Calculated properties

Task: estimate the r²SCAN+rVV10 result for rocksalt GdTe.
Answer: closest Gd–Te contact distance 3.10 Å

Q: What does r²SCAN give for pyrite-type ZnO2?
A: The closest O–O contact distance is 1.48 Å and the closest Zn–O contact distance is 2.10 Å.

Q: What does r²SCAN give for Sc6Se5S (space group C2/m)?
A: The closest Sc–S contact distance is 2.46 Å and the closest Sc–Se contact distance is 2.71 Å.

Q: What does r²SCAN+rVV10 give for Hg2 Mg1 Te3 (space group #9)?
A: The closest Mg–Te contact distance is 2.78 Å and the closest Hg–Te contact distance is 2.82 Å.

Q: What does r²SCAN+rVV10 give for Pb1 Sn3 Te4 (space group #221)?
A: The closest Pb–Te contact distance is 3.19 Å and the closest Sn–Te contact distance is 3.19 Å.

Q: What does r²SCAN+rVV10 give for In1 Sc1 Te2 (space group #160)?
A: The closest Sc–Te contact distance is 2.93 Å and the closest In–Te contact distance is 3.37 Å.

Q: What does r²SCAN+rVV10 give for Cl4 Na1 O1 Ta1 (space group #5)?
A: The closest Ta–O contact distance is 1.86 Å, the closest Ta–Cl contact distance is 2.38 Å and the closest Na–Cl contact distance is 3.00 Å.

Task: estimate the r²SCAN+U result for Nb2VO6 (space group P42/mnm).
Answer: closest Nb–O contact distance 1.98 Å and closest V–O contact distance 2.10 Å

Q: What does r²SCAN give for BaZrN2 (space group P4/nmm)?
A: The closest Zr–N contact distance is 1.99 Å and the closest Ba–N contact distance is 2.75 Å.

Q: What does r²SCAN+rVV10 give for S3 Sb4 (space group #166)?
A: The closest Sb–S contact distance is 2.68 Å and the closest Sb–Sb contact distance is 2.84 Å.

Q: What does r²SCAN give for C6 Mo1 Ti5 (space group #12)?
A: The closest Ti–C contact distance is 2.15 Å and the closest Mo–C contact distance is 2.16 Å.